[PBE] NbO6Sr2Ti in P4/mmm, biaxial ε∥ = +1.5%, (001) plane: strain normal to the (001) plane = -0.824 %
[PBE] rutile hafnium(IV) oxide, biaxial ε∥ = +3%, (001) plane: strain normal to the (001) plane = -1.639 %
[PBEsol] KLaO4Ti in P4/nmm, biaxial ε∥ = +1%, (001) plane: strain normal to the (001) plane = -1.107 %
[PBEsol] FeNi6Pd in P4/mmm, biaxial ε∥ = +3%, (001) plane: strain normal to the (001) plane = -3.677 %
[PBE] cuprostibite (dicopper antimonide), biaxial ε∥ = +0.75%, (001) plane: strain normal to the (001) plane = -0.648 %
[PBEsol] HfGeO4 (hafnium germanate) in I4_1/a, biaxial ε∥ = +3%, (001) plane: strain normal to the (001) plane = -2.276 %
[PBEsol] CdF2 in P42/mnm, +1.2% biaxial strain in the (001) plane: strain normal to the (001) plane = -1.171 %
[PBE] Hf2N4Si in I-42d, biaxial ε∥ = -1.2%, (001) plane: strain normal to the (001) plane = 0.927 %
[PBE] O6RuSr2Ti in I4/m, biaxial ε∥ = -1.2%, (001) plane: strain normal to the (001) plane = 0.913 %
[PBE] BaO9Pb2Sn3 in P4/mmm, biaxial ε∥ = +1%, (001) plane: strain normal to the (001) plane = -0.632 %
[PBEsol] CuSe (cupric selenide) in Cmcm, biaxial ε∥ = -0.8%, (001) plane (remark: doubtful): strain normal to the (001) plane = 0.386 %
[PBEsol] ordered Ge0.1Si0.9 in I-4, biaxial ε∥ = -1.6%, (001) plane: strain normal to the (001) plane = 1.250 %
[PBE] CHfNTi in P4/mmm, biaxial ε∥ = +1%, (001) plane: strain normal to the (001) plane = -0.430 %
[PBE] rutile tin(IV) oxide in P4_2/mnm, biaxial ε∥ = -1.5%, (001) plane: strain normal to the (001) plane = 1.074 %
[PBEsol] Ba2ScNbO6 in P4/mmm, -1% biaxial strain in the (001) plane: strain normal to the (001) plane = 0.642 %
[r²SCAN] IrZr2 in I4/mcm, biaxial ε∥ = +1%, (001) plane: strain normal to the (001) plane = -0.743 %
[LDA] O4TiV in I-4m2, biaxial ε∥ = +0.75%, (001) plane: strain normal to the (001) plane = -1.224 %
[PBE] BiLiS2 in P4/mmm, biaxial ε∥ = +1.5%, (001) plane: strain normal to the (001) plane = -0.358 %
[PBE] ReMn5Pt2 in P4/mmm, +3% biaxial strain in the (001) plane: strain normal to the (001) plane = -1.476 %
[PBE] ordered RbCl0.5Br0.5 in P4/mmm, biaxial ε∥ = +3%, (001) plane: strain normal to the (001) plane = -0.617 %
[PBEsol] NiSi2Ti in P4/mmm, biaxial ε∥ = +1.5%, (001) plane: strain normal to the (001) plane = -1.295 %
[PBE] RbK2Mn2F7 in I4/mmm, +0.5% biaxial strain in the (001) plane (remark: not the ground state): strain normal to the (001) plane = -0.409 %
[PBEsol] BaO9Sn3Sr2 in P4/mmm, biaxial ε∥ = +1.6%, (001) plane: strain normal to the (001) plane = -0.836 %
[PBEsol] stannite copper manganese tin sulfide, biaxial ε∥ = +2.25%, (001) plane: strain normal to the (001) plane = -3.050 %